Ga2AlAs2Sb in P3m1, no. 156, Cd substitutional on Al, substituted fraction x = 1/4 by DFT (r2SCAN) -> lattice constant a 4.123 Å, lattice constant c 10.24 Å, mean distance from the doped site to its 4 nearest neighbours 2.640 Å, change in volume per atom 1.278 %